Simulation summary

Compound  Symmetry  Case  Method  Remark  Result
Ti₂AgIn(110) surface  P4mm  9.3 Å film  optB88-vdW  -  work function 3.99 eV
Hf2SSe2Te  Pm  sheet, 3 layers  DFT (r2SCAN)  doubtful  work function 4.98 eV
Lu₂Co₅RuB₄  Cmmm  -  DFT-PBE  -  atomic volume 11.1 A^3/atom
B₂PN  P4/mmm  -  DFT (r2SCAN)  -  calculated Eg 0.00 eV